First-principles data

Q: What does rev-vdW-DF2 give for hexagonal Au2CuSn (P-6m2)?
A: The density of states within about 0.2 eV of the Fermi energy is 0.341 states/eV per atom and the mean carrier speed at the Fermi energy is 9.248 10⁵ m/s.

Q: What does LAK give for monoclinic Mo3CrN4 (P2/m) (ε_biax = +3% in the (001) plane, all other strains zero) (remark: doubtful)?
A: The density of states within about 0.2 eV of the Fermi energy is 0.531 states/eV per atom.

Q: What does revPBE give for orthorhombic RhCuAl4 (Cmmm)?
A: The density of states within about 0.2 eV of the Fermi energy is 0.402 states/eV per atom.

Task: estimate the PBEsol result for cubic Fe3Rh (Fm-3m).
Answer: density of states within about 0.2 eV of the Fermi energy 0.654 states/eV per atom, mean carrier speed at the Fermi energy 2.840 10⁵ m/s, spin polarisation near the Fermi level -3.84 % and largest on-site spin moment 2.790 μB

Task: estimate the PBEsol result for orthorhombic Sb2V2P3Cl3 (Pmm2) (under an applied pressure of 1 GPa).
Answer: density of states within about 0.2 eV of the Fermi energy 0.695 states/eV per atom, spin polarisation near the Fermi level 33.55 % and largest on-site spin moment 1.628 μB

Task: estimate the r2SCAN+rVV10 result for Hf2V2Si3Ge (Pm).
Answer: density of states within about 0.2 eV of the Fermi energy 0.492 states/eV per atom

Q: What does revPBE give for MnVBi2Br2 (Pm) (remark: not the ground state)?
A: The density of states within about 0.2 eV of the Fermi energy is 0.596 states/eV per atom, the spin polarisation near the Fermi level is 16.65 % and the largest on-site spin moment is 3.804 μB.

Task: estimate the LDA result for monoclinic NaZnO4 (P2/m) (uniaxially strained by -0.75% along [010]).
Answer: density of states within about 0.2 eV of the Fermi energy 0.688 states/eV per atom, ΔE vs. the undeformed cell 0.039 meV per atom and longitudinal stress in uniaxial tension (+) or compression (−) -0.582 GPa

Task: estimate the PBEsol+D3 result for orthorhombic BaPb (Cmcm).
Answer: density of states within about 0.2 eV of the Fermi energy 0.432 states/eV per atom

Experiment gives unstrained Pd3Fe (AuCu3 type, Pm-3m) an ordered moment of 2.73 μB (for Fe, literature value, atomic order possibly incomplete).
Task: estimate the r2SCAN result for Pd3Fe (Pm-3m) (on the lattice of Co3Fe).
Answer: density of states within about 0.2 eV of the Fermi energy 0.617 states/eV per atom, mean carrier speed at the Fermi energy 4.266 10⁵ m/s, spin polarisation near the Fermi level -46.66 % and largest on-site spin moment 3.205 μB

Q: What does vdW-DF give for BaCd2Sb2 (P-3m1)?
A: The density of states within about 0.2 eV of the Fermi energy is 0.069 states/eV per atom, the polycrystalline shear modulus in the Voigt-Reuss-Hill approximation is 15.35 GPa, the Hill-averaged Young's modulus is 39.84 GPa, the C11 is 59.22 GPa, the C12 is 20.72 GPa and the C13 is 20.82 GPa.

Q: What does LDA give for tetragonal Bi2FeAlO6 (I4/m)?
A: The density of states within about 0.2 eV of the Fermi energy is 0.478 states/eV per atom, the spin polarisation near the Fermi level is -98.25 % and the largest on-site spin moment is 0.860 μB.

Q: What does PBE give for tetragonal NbTaGe2 (P4/mmm)?
A: The density of states within about 0.2 eV of the Fermi energy is 0.702 states/eV per atom, the mean carrier speed at the Fermi energy is 4.945 10⁵ m/s, the polycrystalline shear modulus in the Voigt-Reuss-Hill approximation is 57.52 GPa, the Hill-averaged Young's modulus is 152.7 GPa, the C11 is 224.8 GPa and the C12 is 175.0 GPa.

Q: What does LDA give for In4N3As (Pmm2)?
A: The density of states within about 0.2 eV of the Fermi energy is 0.099 states/eV per atom.

Q: What does RPBE give for hexagonal BiPd (P6_3/mmc)?
A: The density of states within about 0.2 eV of the Fermi energy is 0.472 states/eV per atom and the mean carrier speed at the Fermi energy is 8.636 10⁵ m/s.

Task: estimate the PBE result for cubic AgCo2Sn (F-43m).
Answer: density of states within about 0.2 eV of the Fermi energy 1.375 states/eV per atom, mean carrier speed at the Fermi energy 2.125 10⁵ m/s, spin polarisation near the Fermi level -72.60 % and largest on-site spin moment 1.623 μB

Task: estimate the PBEsol result for rhombohedral Pb3ZnSe4 (R-3m) (under an applied pressure of 6 GPa) (remark: doubtful).
Answer: density of states within about 0.2 eV of the Fermi energy 0.041 states/eV per atom

Q: What does LDA give for rhombohedral Li2PtOsO6 (R-3) (biaxial ε∥ = -3%, (0001) plane)?
A: The density of states within about 0.2 eV of the Fermi energy is 0.405 states/eV per atom.

Q: What does rev-vdW-DF2 give for cubic PbGe (F-43m) (keeping the SnGe lattice)?
A: The density of states within about 0.2 eV of the Fermi energy is 0.133 states/eV per atom.

Task: estimate the LDA result for tetragonal CaMoS2Cl (I-4m2) (uniaxially strained by +1.5% along [100]).
Answer: density of states within about 0.2 eV of the Fermi energy 0.582 states/eV per atom and longitudinal stress in uniaxial tension (+) or compression (−) 1.066 GPa

Task: estimate the PBE result for tetragonal La2AuAgAl6 (P4mm) (uniaxially strained by +1% along [010]).
Answer: density of states within about 0.2 eV of the Fermi energy 0.259 states/eV per atom

Q: What does PBE give for tetragonal VNbCN (P4/mmm) (biaxial ε∥ = +2.4%, (001) plane)?
A: The density of states within about 0.2 eV of the Fermi energy is 0.648 states/eV per atom, the mean carrier speed at the Fermi energy is 4.841 10⁵ m/s, the ΔE vs. the undeformed cell is 24.34 meV per atom and the mean in-plane stress σ∥ (positive = tensile) is 15.36 GPa.

Task: estimate the r2SCAN result for rock salt gallium phosphide (Fm-3m).
Answer: density of states within about 0.2 eV of the Fermi energy 0.513 states/eV per atom and mean carrier speed at the Fermi energy 8.088 10⁵ m/s

Task: estimate the WC result for orthorhombic Cr2HfZrN4 (Cmmm) (biaxial ε∥ = -1.5%, (001) plane).
Answer: density of states within about 0.2 eV of the Fermi energy 0.351 states/eV per atom, spin polarisation near the Fermi level 13.44 % and largest on-site spin moment 2.572 μB